Computed values

At the LC-ωPBE-D3(BJ)/SMD//B3LYP-D4 level, the aqueous oxidation of the Ge-Ge bond of GeH2(OH)-GeH3 (a cluster model of germanium) by H2O2 with HF (3 further explicit waters, etchant at 1 mol/L, its parts already together, multistep oxidation) (remark: this method missed its lab check; the change with temperature is unreliable; ωB97M-V's barriers for Ge and SiGe are far above those from measured etch rates) shows a log10 of the Eyring rate per bond in s⁻¹ (80 °C, 1 mol/L of preassociated etchant) of -10.4.
At the PBE0-D3(BJ)/SMD//B3LYP-D4 level, the aqueous cleavage of the Si-Si bond of Si(OH)-Si at a corner of a ten-atom cage cut from silicon and capped with H, as on a (111) face (a cluster model of silicon) by OH⁻ with N(CH3)4⁺ (3 further explicit waters, etchant at 1 mol/L, its parts already together, direct path with no adduct) (remark: this method missed its lab check; the change with temperature is unreliable; a lower path may exist) shows a log10 of the Eyring rate per bond in s⁻¹ (80 °C, 1 mol/L of preassociated etchant) of 2.0.
At the LC-ωPBE-D3(BJ)/SMD//B3LYP-D4 level, the aqueous oxidation of the Si-B bond of SiF3-BH3⁻ (a cluster model of boron-doped silicon) by peracetic acid (3 further explicit waters, etchant at 1 mol/L, multistep oxidation) (remark: this method missed its lab check; the change with temperature is unreliable) shows a log10 of the Eyring rate per bond in s⁻¹ (80 °C, 1 mol/L of etchant) of -8.1.
According to ωB97M-V/SMD//B3LYP-D4, Si–Si bond cleavage by aqueous HF2⁻ at the (100)-like SiH2-Si edge site of the H-terminated Si10 cage cluster (3 further explicit waters, etchant at 1 mol/L, associative path) (remark: this method missed its lab check; rough, as its top isn't a saddle; B3LYP-D4 and ωB97M-V disagree, so the saddle may be misplaced) has a log10 of the Eyring rate per bond in s⁻¹ (25 °C, 1 mol/L of etchant) of -2.7 and a log10 of the second-order Eyring rate constant per bond in L mol⁻¹ s⁻¹ (25 °C, dilute limit) of -2.7.
According to ωB97M-V/C-PCM//B3LYP-D4, the aqueous cleavage of the Si-N bond of Si(CH3)2(NH2)-NHSiH3 (a cluster model of SiCN) by water (3 further explicit waters, in pure water, associative path) (remark: this method missed its lab check; the change with temperature is unreliable; rough, as its top isn't a saddle; ωB97M-V's Si-N barriers are far below those from measured etch rates) has a log10 of the Eyring rate per bond in s⁻¹ (80 °C, in pure water) of -1.8 and a log10 of the Eyring rate per bond in s⁻¹ (160 °C, in pure water) of -0.8.
At the ωB97M-V/C-PCM//B3LYP-D4 level, the Zr–O scission reaction between HCl and a water-solvated zirconium silicate cluster (ZrF3-OSi(OH)3) (3 further explicit waters, etchant at 1 mol/L, its parts already together, a path on which the metal first binds the new group) (remark: this method missed its lab check; the change with temperature is unreliable; the metal has fewer neighbors than in many solids, so may react far more easily than its film; the metal may hold too few waters; ωB97M-V's barriers on metals are below measured ones; forms with a further bridge, which can be much lower, were left out) shows a log10 of the Eyring rate per bond in s⁻¹ (80 °C, 1 mol/L of preassociated etchant) of 7.1.
According to LC-ωPBE-D3(BJ)/SMD//B3LYP-D4, the aqueous oxidation of the In-P bond of In(OH)2(H2O)-PH2 (a cluster model of InP) by H2O2 (3 further explicit waters, etchant at 1 mol/L, multistep oxidation) (remark: this method missed its lab check; the change with temperature is unreliable; B3LYP-D4 and ωB97M-V disagree, so the saddle may be misplaced; the metal has fewer neighbors than in many solids, so may react far more easily than its film; the metal may hold too few waters; ωB97M-V's barriers on metals are below measured ones) has a log10 of the Eyring rate per bond in s⁻¹ (80 °C, 1 mol/L of etchant) of -7.8.
At the LC-ωPBE-D3(BJ)/SMD//B3LYP-D4 level, the splitting of TaO(OH)2-OTaO(OH)2 (model cluster for Ta2O5) at its Ta–O bond by the HF2⁻ anion together with the NH4⁺ cation in aqueous medium (3 further explicit waters, etchant at 1 mol/L, its parts already together, a path on which the metal first binds the new group) (remark: this method missed its lab check; the change with temperature is unreliable; rough, as its top isn't a saddle; the metal has fewer neighbors than in many solids, so may react far more easily than its film; the metal may hold too few waters; ωB97M-V's barriers on metals are below measured ones; forms with a further bridge, which can be much lower, were left out) shows a log10 of the Eyring rate per bond in s⁻¹ (80 °C, 1 mol/L of preassociated etchant) of 3.7.